Simulation summary

When a Zn atom (bonded to 4 O; 2.91 Å from the defect) at interstitial H (charge +1; as a hydroxyl; nearest metals Zn at 2.5 Å, Ga at 2.5 Å, In at 2.6 Å, Zn at 2.6 Å and In at 2.9 Å) in amorphous InGaZnO<sub>4</sub> is calculated with HSE06 on r²SCAN geometries (remark: such values missed their lab check; a learned potential made the glass; includes a lasting rearrangement of the glass), the nuclear quadrupole coupling constant C_Q of ⁶⁷Zn is 21.6 MHz.
We ran LAK on r²SCAN geometries on a Zn atom (bonded to 3 O; to 4 O without the defect; 3.63 Å from the defect) at an O vacancy holding one H (charge -1; as H on metal; the missing O was bonded to 2 In and 1 Zn; nearest metals In at 1.9 Å, Zn at 2.1 Å, In at 2.2 Å, In at 3.2 Å and Zn at 3.6 Å) in amorphous In-Zn mixed oxide with a molar In-to-Zn ratio of 1:1 (remark: such values missed their lab check; a learned potential made the glass; the structure isn't a minimum in HSE06; it may ionize in a larger cell; metals trap two of the electrons, and in HSE06 such forms are almost never as stable as charge +1) and found that its nuclear quadrupole coupling constant C_Q of ⁶⁷Zn is -24.0 MHz.